{"formula": "Ti4PtAg", "sg": "P4/mmm", "xc": "EAM (force field)", "remark": "doubtful: it relaxed to a cell whose proportions differ from the given one's by over 8%", "bulk modulus K [GPa]": 108}
{"formula": "Y4RuZn3", "sg": "P4/mmm", "xc": "PET-OMat-S (machine-learned potential)", "bulk modulus K [GPa]": 66}
{"formula": "BaMgTe2", "sg": "R-3m", "xc": "PET-OMAD-S (machine-learned potential)", "bulk modulus K [GPa]": 38}
{"formula": "Cs2Sb2OTe3", "sg": "P1", "xc": "MACE-MPA-0 (machine-learned potential)", "bulk modulus K [GPa]": 9}
{"formula": "SrAg2Al3", "sg": "P6/mmm", "xc": "PBEsol", "bulk modulus K [GPa]": 77}
{"formula": "HfAl2", "sg": "P6/mmm", "xc": "r2SCAN", "bulk modulus K [GPa]": 120}
{"formula": "Nb3AlC2N2", "sg": "P3m1", "xc": "PBEsol", "bulk modulus K [GPa]": 208}
{"formula": "Rh3Ni2", "sg": "C2/m", "xc": "PBEsol", "bulk modulus K [GPa]": 270}
{"formula": "HgCd3S3Se", "sg": "R3m", "xc": "PET-OMAD-S (machine-learned potential)", "bulk modulus K [GPa]": 57}
{"formula": "Si3GeSn2", "sg": "I-4m2", "xc": "PET-OMat-S (machine-learned potential)", "bulk modulus K [GPa]": 57}
{"formula": "KLiGeF6", "sg": "P312", "xc": "PBEsol", "bulk modulus K [GPa]": 29}
{"formula": "ordered Ca2N2Se0.5S0.5", "sg": "C2", "xc": "PBEsol", "bulk modulus K [GPa]": 54}
{"formula": "SiSO", "sg": "I212121", "xc": "PBEsol", "bulk modulus K [GPa]": 31}
{"formula": "ordered LaW2Si1.5Ge0.5C", "sg": "I4mm", "xc": "PET-OMAD-S (machine-learned potential)", "bulk modulus K [GPa]": 165}
{"formula": "K4InIBr4", "sg": "I4/m", "xc": "PBEsol", "bulk modulus K [GPa]": 16}
{"formula": "Mg3PtAl3Ge2", "sg": "P-62m", "xc": "PET-OMAD-S (machine-learned potential)", "bulk modulus K [GPa]": 82}